Computed values

clean AlN(101̄0) surface with an adsorbed Bi_2 cluster, lowest-energy structure found, unreacted with the surface / rev-vdW-DF2 (remark: the same calculation in r2SCAN+rVV10 missed its lab check) / binding energy per atom against isolated adatoms (positive if bound) 0.72 eV / energy to detach one atom as an isolated adatom 1.44 eV / binding energy per atom against free atoms (positive if bound) 2.91 eV
a 5-atom Pd cluster on Si(111), with one CH3 on each top Si atom, lowest form found, unreacted with the surface / DFT (PBEsol) (remark: the same calculation in r2SCAN+rVV10 missed its lab check; may include a change of the surface itself; an atom lies within the surface; includes the cost of raising sunken adatoms to the surface; rests on an intact structure that is metastable against reacting with the surface) / binding energy per atom against isolated adatoms (positive if bound) -1.38 eV / energy to detach one atom as an isolated adatom -0.07 eV
Pt_2 on single-layer WS₂, lowest-energy structure found, unreacted with the surface / r2SCAN+rVV10 (remark: this method missed its lab check) / binding energy per atom against isolated adatoms (positive if bound) 0.27 eV / energy to detach one atom as an isolated adatom 0.54 eV / energy per atom relative to the bulk metal 3.05 eV / binding energy per atom against free atoms (positive if bound) 3.06 eV
2-atom W cluster on the Pt(111) surface, lowest-energy structure found, unreacted with the surface / RPBE (remark: the same calculation in r2SCAN+rVV10 missed its lab check) / binding energy per atom against isolated adatoms (positive if bound) -0.17 eV / energy to detach one atom as an isolated adatom -0.34 eV / energy per atom relative to the bulk metal 1.93 eV / binding energy per atom against free atoms (positive if bound) 5.73 eV
6-atom Ir cluster on the W(110) surface, lowest-energy structure found, unreacted with the surface / r2SCAN+rVV10 (remark: this method missed its lab check) / binding energy per atom against isolated adatoms (positive if bound) 0.25 eV / energy to detach one atom as an isolated adatom 0.30 eV / energy per atom relative to the bulk metal -0.43 eV / binding energy per atom against free atoms (positive if bound) 8.01 eV / energy to split into adsorbed clusters of 4 and 2 atoms 0.70 eV / energy to split into adsorbed clusters of 3 and 3 atoms 0.76 eV
clean GaN(101̄0) surface with an adsorbed Ta_6 cluster, lowest-energy structure found, unreacted with the surface / r2SCAN+rVV10 (remark: this method missed its lab check; a larger cell may hold a lower, longer shape; rests on an intact structure that is metastable against reacting with the surface; the flat form isn't level) / binding energy per atom against isolated adatoms (positive if bound) 0.41 eV / energy to detach one atom as an isolated adatom 0.53 eV / energy per atom relative to the bulk metal 1.78 eV / binding energy per atom against free atoms (positive if bound) 6.53 eV / energy to split into adsorbed clusters of 4 and 2 atoms 1.54 eV / energy to split into adsorbed clusters of 3 and 3 atoms 2.00 eV
supported W_4 cluster on surface-fluorinated α-Al₂O₃(0001) carrying 15.3 bridge-bonded F atoms/nm², lowest-energy structure found, unreacted with the surface / rev-vdW-DF2 (remark: the same calculation in r2SCAN+rVV10 missed its lab check) / binding energy per atom against isolated adatoms (positive if bound) 4.07 eV / energy to detach one atom as an isolated adatom 5.62 eV / energy per atom relative to the bulk metal 4.51 eV / binding energy per atom against free atoms (positive if bound) 4.22 eV / energy to split into adsorbed clusters of 2 and 2 atoms 5.94 eV
Sb_6 cluster on the clean m-HfO₂(1̄11) surface, lowest-energy structure found, unreacted with the surface / HSE06+D3(BJ)//r2SCAN+rVV10 (remark: the same calculation in r2SCAN+rVV10 missed its lab check; a larger cell may hold a lower, longer shape) / binding energy per atom against isolated adatoms (positive if bound) 1.35 eV / binding energy per atom against free atoms (positive if bound) 2.74 eV / energy to split into adsorbed clusters of 4 and 2 atoms 1.25 eV
Ta_3 on NH-terminated TiN(111), NH filling every site of the next N layer, lowest-energy isomer located, incl. any surface reaction / RPBE (remark: the same calculation in r2SCAN+rVV10 missed its lab check; it reacts with the surface, and a lower structure may well be missing; an idealized termination) / binding energy per atom against isolated adatoms (positive if bound) -0.49 eV / energy per atom relative to the bulk metal 0.41 eV / binding energy per atom against free atoms (positive if bound) 7.06 eV
Ir_2 on single-layer WSe₂, lowest-energy structure found, unreacted with the surface / DFT (PBEsol) (remark: the same calculation in r2SCAN+rVV10 missed its lab check; rests on an intact structure that is metastable against reacting with the surface; its magnetic state differs between methods) / binding energy per atom against isolated adatoms (positive if bound) 0.45 eV / energy to detach one atom as an isolated adatom 0.89 eV / energy per atom relative to the bulk metal 4.48 eV / binding energy per atom against free atoms (positive if bound) 3.90 eV
3-atom W cluster on the Ru(0001) surface, lowest-energy structure found, unreacted with the surface / r2SCAN+rVV10 (remark: this method missed its lab check) / binding energy per atom against isolated adatoms (positive if bound) -0.02 eV / energy to detach one atom as an isolated adatom 0.19 eV / energy per atom relative to the bulk metal 1.54 eV / binding energy per atom against free atoms (positive if bound) 6.81 eV
Rh_2 supported on bare W₂N(001) with the tetragonal β-Mo₂N structure, lowest-energy isomer located, incl. any surface reaction / r2SCAN+rVV10 (remark: this method missed its lab check; it reacts with the surface, and a lower structure may well be missing; the slab's magnetism may be an artefact; the surface is metastable, as it has a lower form) / binding energy per atom against isolated adatoms (positive if bound) -0.06 eV / energy per atom relative to the bulk metal -0.30 eV / binding energy per atom against free atoms (positive if bound) 6.09 eV
cluster of 2 Co atoms on a 4H-SiC(0001) surface whose top-layer Si atoms are each terminated by a single H, lowest-energy isomer located, incl. any surface reaction / r2SCAN+rVV10 (remark: this method missed its lab check; it reacts with the surface, and a lower structure may well be missing) / binding energy per atom against isolated adatoms (positive if bound) 0.37 eV / binding energy per atom against free atoms (positive if bound) 2.74 eV
6-atom Ta cluster on a free-standing MoS₂ monolayer with 1/16 of the top-layer S atoms removed, lowest-energy structure found, unreacted with the surface / rev-vdW-DF2 (remark: the same calculation in r2SCAN+rVV10 missed its lab check; each separated part has a vacancy of its own; rests on an intact structure that is metastable against reacting with the surface) / binding energy per atom against isolated adatoms (positive if bound) 0.03 eV / energy to detach one atom as an isolated adatom 0.90 eV / energy to split into adsorbed clusters of 4 and 2 atoms 1.72 eV / energy to split into adsorbed clusters of 3 and 3 atoms 2.17 eV
3-atom Cu cluster on the Mo(110) surface, lowest-energy structure found, unreacted with the surface / RPBE (remark: the same calculation in r2SCAN+rVV10 missed its lab check) / binding energy per atom against isolated adatoms (positive if bound) 0.12 eV / energy to detach one atom as an isolated adatom 0.21 eV / energy per atom relative to the bulk metal -0.03 eV / binding energy per atom against free atoms (positive if bound) 3.07 eV
clean Ta-terminated θ-TaN(0001) surface with an adsorbed Pd_5 cluster, lowest-energy structure found, unreacted with the surface / r2SCAN+rVV10 (remark: this method missed its lab check; a larger cell may hold a lower, longer shape; the program warned about an electronic state; the slab's magnetism may be an artefact; a cluster changed between flat and heaped in this method) / binding energy per atom against isolated adatoms (positive if bound) 0.07 eV / energy to detach one atom as an isolated adatom 0.11 eV / binding energy per atom against free atoms (positive if bound) 5.46 eV / energy to split into adsorbed clusters of 3 and 2 atoms 0.23 eV
2-atom Mo nanocluster on the (101) face of α-cristobalite SiO₂ carrying 2.4 Me3SiO groups/nm² and 2.4 OH groups/nm², lowest-energy structure found, unreacted with the surface / r2SCAN+rVV10 (remark: this method missed its lab check; an atom lies within the surface; may include a change of the surface itself; rests on an intact structure that is metastable against reacting with the surface) / binding energy per atom against isolated adatoms (positive if bound) 1.32 eV / energy to detach one atom as an isolated adatom 2.64 eV
clean TiC(100) surface with an adsorbed W_2 cluster, lowest-energy structure found, unreacted with the surface / DFT (PBEsol) (remark: the same calculation in r2SCAN+rVV10 missed its lab check) / binding energy per atom against isolated adatoms (positive if bound) 0.22 eV / energy to detach one atom as an isolated adatom 0.44 eV / energy per atom relative to the bulk metal 3.02 eV / binding energy per atom against free atoms (positive if bound) 6.13 eV
Ir ad-cluster of 6 atoms on Ir(111), lowest-energy structure found, unreacted with the surface / DFT (PBEsol) (remark: the same calculation in r2SCAN+rVV10 missed its lab check) / binding energy per atom against isolated adatoms (positive if bound) 1.09 eV / energy to detach one atom as an isolated adatom 1.79 eV / energy per atom relative to the bulk metal 1.15 eV / binding energy per atom against free atoms (positive if bound) 7.23 eV / energy to split into adsorbed clusters of 3 and 3 atoms 2.40 eV
a 6-atom Ta cluster on graphene, lowest form found, unreacted with the surface / r2SCAN+rVV10 (remark: this method missed its lab check) / binding energy per atom against isolated adatoms (positive if bound) 3.50 eV / energy to detach one atom as an isolated adatom 4.31 eV / energy per atom relative to the bulk metal 3.05 eV / binding energy per atom against free atoms (positive if bound) 5.25 eV / energy to split into adsorbed clusters of 4 and 2 atoms 6.16 eV / energy to split into adsorbed clusters of 3 and 3 atoms 5.94 eV
a 4-atom Rh cluster on monolayer 1T-SnS2, lowest form found, unreacted with the surface / DFT (PBEsol) (remark: the same calculation in r2SCAN+rVV10 missed its lab check; rests on an intact structure that is metastable against reacting with the surface; the flat form isn't level) / binding energy per atom against isolated adatoms (positive if bound) -0.42 eV / energy per atom relative to the bulk metal 1.39 eV / binding energy per atom against free atoms (positive if bound) 5.29 eV
a 4-atom Ru cluster on β-Si3N4(10-10) with 4.5 NH2 and 4.5 NH per nm², lowest form found, unreacted with the surface / DFT (PBEsol) (remark: the same calculation in r2SCAN+rVV10 missed its lab check; may include a change of the surface itself; rests on an intact structure that is metastable against reacting with the surface) / binding energy per atom against isolated adatoms (positive if bound) 1.68 eV / energy to detach one atom as an isolated adatom 3.51 eV
3-atom Ni cluster on the Rh(111) surface, lowest-energy structure found, unreacted with the surface / r2SCAN+rVV10 (remark: this method missed its lab check; the slab's magnetism may be an artefact) / binding energy per atom against isolated adatoms (positive if bound) 0.35 eV / energy to detach one atom as an isolated adatom 0.77 eV / energy per atom relative to the bulk metal 0.72 eV / binding energy per atom against free atoms (positive if bound) 4.13 eV
a 2-atom Bi cluster on Ta(110), lowest form found, unreacted with the surface / DFT (PBEsol) (remark: the same calculation in r2SCAN+rVV10 missed its lab check) / binding energy per atom against isolated adatoms (positive if bound) 0.06 eV / energy to detach one atom as an isolated adatom 0.11 eV / binding energy per atom against free atoms (positive if bound) 4.47 eV
Pd_2 adsorbed on a 2D h-BN monolayer, lowest-energy structure found, unreacted with the surface / r2SCAN+rVV10 (remark: this method missed its lab check) / binding energy per atom against isolated adatoms (positive if bound) 0.27 eV / energy to detach one atom as an isolated adatom 0.53 eV / binding energy per atom against free atoms (positive if bound) 1.56 eV
4-atom Au cluster on the Cu(100) surface, lowest-energy structure found, unreacted with the surface / DFT (PBEsol) (remark: the same calculation in r2SCAN+rVV10 missed its lab check; a larger cell may hold a lower, longer shape) / binding energy per atom against isolated adatoms (positive if bound) 0.13 eV / energy to detach one atom as an isolated adatom 0.08 eV / energy per atom relative to the bulk metal -0.05 eV / binding energy per atom against free atoms (positive if bound) 3.78 eV / energy to split into adsorbed clusters of 2 and 2 atoms 0.17 eV